Calculations on the etch step (*O)SiF3 + H2O(g) + H2O(g) → *OH + H2O(g) + SiF3(OH)(g) (H2O breaking the last Si-O back bond, with a second H2O as the proton's relay; once the site has reacted with 2 HF) on α-cristobalite SiO2 cut along the (101) plane and hydroxylated to 4.9 Q³ Si–OH groups per nm² (1.63 nm² cell) with HSE06-D3(BJ)//r²SCAN+rVV10 (remark: r2SCAN+rVV10 missed its lab check on barriers; a higher saddle may lie on the way; the saddle covers only a later part of the step) yield an activation barrier (from the adsorbed state) of 1.17 eV, a transition-state energy (relative to the separated reactants) of -0.22 eV and an overall barrier (largest rise from any state to a later one, desorption included) of 1.60 eV.

With HSE06-D3(BJ)//r²SCAN+rVV10 with a ωB97M-V cluster correction, we obtain for the etch step H2O2(g) → H2O (near the surface, with no covalent bond to it) + O (on the site's neighbour Si and a further Ge), with the surface's Si-Ge parted (the first reaction of H2O2 near the Si-Si back bond of (*Ge)(*GeH)(*Si)SiH) on (100) surface of Si0.5Ge0.5 in the 2×1 reconstruction with one H at each end of every dimer (near the site: one Si that starts bonded to Si at 2.36, Si at 2.36, Si at 2.39 and Ge at 2.41 Å, 1.22 nm² cell) (remark: not checked against measurements; one random arrangement of the alloy) an adsorption energy before reaction (negative if bound) of -0.29 eV and a reaction energy (from the separated reactants to the product) of -4.26 eV.

Calculations on the reaction AlH3(N(CH3)3)* → AlH3* + N(CH3)3* on Al/Cu-terminated θ-CuAl2(101) with harmonic transition-state theory on RPBE//rev-vdW-DF2 (remark: the barrier may be far too high, as the path may not begin at the reactant's lowest pose; it probably has a faster way to split) yield a log10 of the backward rate constant in s⁻¹ (300 °C, per site at unit coverages) of 8.8 and a log10 of the reaction probability per collision from the gas (300 °C) of -5.8.

Calculations on the reaction HF* → F* + H* on Si-terminated tetragonal MoSi2(112) precovered with 16.9 F per nm² (1.24 nm² cell) with optB88-vdW//rev-vdW-DF2 (remark: the same calculation in rev-vdW-DF2 missed its lab check on clean surfaces' barriers; the surface itself rearranges; the layer has a lower arrangement that the search missed; the barrier may be too high, as the path starts above the reactants' lowest state; the layer rearranges into a higher form than its reference, and a lower one may exist; may include a further rebuilding of the surface) yield an activation barrier from the adsorbed reactant of 1.17 eV.

Calculations on a PtSSe (S-Pt-Se from the bottom) on SnS2 bilayer midway between AbC AbC and AbC BcA stacking (sites lettered from the bottom, anions in capitals, strained to a common lattice) with DFT-LDA (remark: not checked against measurements) yield an energy relative to AbC AbC stacking of 41.48 meV per unit cell, an interlayer spacing between the facing atomic planes of 2.795 Å and an electrostatic potential step (vacuum above minus below) of 574.8 mV.

With r2SCAN meta-GGA, we obtain for substitutional Si on the Ga site paired with substitutional Mg on the Ga site (Si_Ga–Mg_Ga) in monoclinic gallium oxide (charge 0, at a 6-fold site of Ga and a 4-fold site of Ga, C1 symmetry, local vibrational mode: the 2nd highest of 4, mainly a stretch of O-Si) a share of the mode's kinetic energy (on an O 1.65 Å from the defect's Si) of 0.41, a share of the mode's kinetic energy (on the defect's Si) of 0.36 and a share of the mode's kinetic energy (on an O 1.66 Å from the defect's Si) of 0.09.

With r2SCAN meta-GGA, we obtain for an O atom (bonded to 2 In and 2 Ga; 2.69 Å from the defect) at interstitial H (charge -1; as H on metal; nearest metals Ga at 1.5 Å, Ga at 2.5 Å, Ga at 2.7 Å, In at 2.9 Å and In at 3.2 Å) in amorphous 2:3:1 indium-gallium-zinc oxide (remark: not checked against measurements; a learned potential made the glass; usually not the lowest form at this charge; without the cell's charged background, about 0.2 eV higher per unit of positive charge; with the core hole its sign may differ) an initial-state O 1s binding-energy shift (relative to its element's mean in the defect-free film) of -0.21 eV and an initial-state O 1s binding-energy shift (relative to the same atom without the defect) of -0.29 eV.

With r²SCAN on r²SCAN+rVV10 geometries, we obtain for a freestanding AlN thin film with (10-10) orientation and 6 cation layers derived from the wurtzite structure (P63mc) (3×2 cell, bare, doped with 1 Sc for Al per 92 Å² cell, dopants in the outermost cation layer) (remark: not checked against measurements) a solution energy (taking up rock-salt ScN and giving off wurtzite AlN) of 0.103 eV per Sc and a change on doping in the vacuum-level step (face near the dopants minus far face) of -0.58 eV.